DFT results

We ran r²SCAN+U on tetragonal AgNiPdF$_6$ [P4$_2$nm, #102] and found that its local magnetic moment on Ag is 0.43 μ_B, its local magnetic moment on Ni is 1.73 μ_B and its local magnetic moment on Pd is -1.17 μ_B.
When rhombohedral CaIr$_6$Ga$_{12}$ [R$\bar{3}$m, #166] is calculated with r2SCAN meta-GGA, the interband part of Im ε(ω) at a photon energy of 3 eV is 13 and the interband part of Im ε(ω) at a photon energy of 5 eV is 12.
When hexagonal ScMnSi [P$\bar{6}$2m, #189] is calculated with r2SCAN meta-GGA, the single-crystal elastic constant C11 is 179 GPa, the single-crystal elastic constant C12 is 40.8 GPa, the single-crystal elastic constant C13 is 65.6 GPa, the single-crystal elastic constant C33 is 176 GPa and the single-crystal elastic constant C44 is 96.8 GPa.
We ran r²SCAN+rVV10 on monoclinic C$_{13}$H$_{15}$ClN$_2$O [P2$_1$, #4] and found that its formation energy is -0.1 eV atom⁻¹.
When NaSrVF6 [P312] is calculated with r²SCAN+U, the saturation magnetization is 0.17 T.
We ran r2SCAN meta-GGA on monoclinic FrMn$_5$Se$_8$ [C2/m, #12] and found that its ρλ product along the least favorable axis is 61.5 ×10⁻¹⁶ Ω m² and its spin polarization of the current is 100 %.
We ran r2SCAN meta-GGA on the 119Sn Mössbauer spectrum of orthorhombic SrNi$_2$Sn [Pmma, #51] and found that its δ(Sn) relative to CaSnO$_3$ or SnO$_2$ is 1.96 mm/s, its Mössbauer quadrupole splitting of tin is 0.63 mm/s, its main component V$_{zz}$ of the EFG tensor at Sn is -7.53 ×10²¹ V/m² and its asymmetry parameter of the electric field gradient at Sn is 0.25.
When tetragonal Sc$_4$Ir$_3$Ag [P4/mmm, #123] is calculated with r2SCAN meta-GGA, the nearest-neighbour Sc–Ir distance is 2.76 angstrom and the nearest-neighbour Sc–Ag distance is 3.00 angstrom.
We ran r2SCAN meta-GGA on tetragonal Zr$_4$IrCu [I422, #97] and found that its avg. Bader vol. (Zr) is 18.4 Å^3, its avg. Bader vol. (Ir) is 25.5 Å^3 and its avg. Bader vol. (Cu) is 17.5 Å^3.
When orthorhombic Ca$_2$ZrRh$_3$ [Cmmm, #65] is calculated with r2SCAN meta-GGA, the absorption cross section per unit volume of a small sphere in water from 400 to 700 nm is 23 μm²/μm³ and the absorption cross section per unit volume of a small sphere in water from 700 to 1350 nm is 6.1 μm²/μm³.
We ran r2SCAN meta-GGA on tetragonal LaAu$_8$Al$_4$ [I4/mmm, #139] and found that its DOS(E$_F$) is 0.38 per eV per atom.
We ran r2SCAN meta-GGA on trigonal SrSnGe [P3m1, #156] and found that its 450 nm reflectance is 50 %, its 550 nm reflectance is 50 %, its 633 nm reflectance is 49 % and its 650 nm reflectance is 48 %.
When LaNdCu2O2Te2 [P4mm] is calculated with r2SCAN meta-GGA, the n(Cu 3d) per atom summed over filled states is 9.9, the centroid of the occupied Cu 3d PDOS (E$_{VBM}$ = 0) is -2.46 eV, the n(O 2p) per atom summed over filled states is 4.8, the centroid of the occupied O 2p PDOS (E$_{VBM}$ = 0) is -4.15 eV, the n(Te 5s) per atom summed over filled states is 1.7 and the centroid of the occupied Te 5s PDOS (E$_{VBM}$ = 0) is -11.82 eV.
We ran r2SCAN meta-GGA on hexagonal SrAuSn [P$\bar{6}$m2, #187] and found that its n(Au 5d) per atom summed over filled states is 9.7, its gold 5d band centre (filled states only, Fermi level at zero) is -4.66 eV, its n(Sn 5s) per atom summed over filled states is 1.7, its tin 5s band centre (filled states only, Fermi level at zero) is -7.35 eV, its n(Sn 5p) per atom summed over filled states is 3.5 and its tin 5p band centre (filled states only, Fermi level at zero) is -2.20 eV.
When triclinic CuTa$_2$F$_{12}$ [P$\bar{1}$, #2] is calculated with r²SCAN+rVV10, the Pugh's ductility index (B/G) is 1.59, the speed of longitudinal sound waves is 2.89 km s⁻¹, the transverse acoustic velocity is 1.69 km s⁻¹, the average sound speed v$_{avg}$ is 1.88 km s⁻¹, the Debye temperature is 237 K and the amorphous limit of the lattice thermal conductivity is 0.63 W/m-K.
We ran r²SCAN+U on monoclinic KMoO(P$_2$O$_7$) [P2$_1$/c, #14] and found that its energy above the hull (EAH) is 0.0 meV/atom and its ρ$_{calc}$ is 3.12 g/cc.